monoclinic HfZrO4 (HZO) (space group Pc, No. 7), vacant Hf site, polar orthorhombic phase, Hf and Zr in alternate (001) planes, charge -1, spin 1/2, about C1 symmetry, nucleus: Zr with 7 O at 2.05 to 2.33 Å, 4.18 Å from the atom with the most spin
functional: r2SCAN on HSE06 geometries
remark: the state is in doubt; the isotropic part lacks core polarization; in a test radical the isotropic part was over 25% off the all-electron value
b(⁹¹Zr) (axial hf coupling, A∥ = a + 2b): -0.26 MHz

α-quartz silicon dioxide, Zr-vacancy pair (Zr_Si–Va_O), charge +1, spin 1/2, about C1 symmetry, nucleus: Zr with 3 O at 1.89 Å, part of the defect, 3.03 Å from the atom with the most spin
functional: r2SCAN on HSE06 geometries
remark: this charge is never the stable one; the isotropic part lacks core polarization; in a test radical the isotropic part was over 25% off the all-electron value
b(⁹¹Zr) (axial hf coupling, A∥ = a + 2b): -23.4 MHz

monoclinic ZrO2 (space group P21/c), Cu on Zr's site, charge -2, spin 1/2, about C1 symmetry, nucleus: Zr with 7 O at 2.01 to 2.31 Å, 3.6 Å from the atom with the most spin
functional: HSE06 hybrid DFT
remark: hardly checked against measurements for such a metal; the isotropic part lacks core polarization
b(⁹¹Zr) (axial hf coupling, A∥ = a + 2b): -0.66 MHz

zircon (ZrSiO4), vacant O site, charge -1, spin 1/2, about Cs symmetry, nucleus: Zr with 7 O at 2.21 to 2.37 Å, with the most spin
functional: HSE06 hybrid DFT
remark: hardly checked against measurements for such a metal; the orbital term is left out, and may be large; the isotropic part lacks core polarization
b(⁹¹Zr) (axial hf coupling, A∥ = a + 2b): 23.6 MHz